Simulation summary

At the rev-vdW-DF2 level, the band of the O-H stretch of weakly hydrogen-bonded OH bonded to Si (the higher in wavenumber of 2 such; 2 modes per cell) at the reacting site before the step O-SiMe3* + SiCl4 → O-SiCl3* + SiMe3Cl (earlier: SiMe3(NMe2) binds at O-H and loses NMe2 as HNMe2) on α-cristobalite SiO2(101) with 4.9 single silanols per nm² (1.6 nm² cell) shows a mean length of the stretching bonds of 0.977 Å.
At the HISS level, Ta on Hf's site next to interstitial H in monoclinic HfO2 in P21/c (net spin 0 μB at charge 0 and 1 μB at charge -1) (remark: such barriers missed their lab check, and real ones can be far lower) shows a Marcus capture barrier (electron capture at charge 0) of 0.00 eV.
According to PBE0-D3(BJ)/SMD//B3LYP-D4, the aqueous cleavage of the Ti-N bond of Ti(OH)3-NHTi(OH)3 (a cluster model of the oxidised surface of a nitride of Ti) by water (helped by NH3) (3 further explicit waters, etchant at 1 mol/L, hydrolysis) (remark: this method missed its lab check; includes the metal's uptake of water; the metal may hold too few waters; forms with a further bridge, which can be much lower, were left out) has a Gibbs energy of the transition state relative to the separated reactants (Ti-N breaks, 25 °C) of -19.9 kJ/mol.
According to r²SCAN+rVV10, C2H5SH* on an otherwise adsorbate-free Ru(10-10) facet (coverage 1.09 per nm², intact) (remark: at best metastable, as a reacted form is lower in r2SCAN+rVV10) has a net Bader charge on the adsorbate of 0.02 e and a work function change on adsorption of -1.06 eV.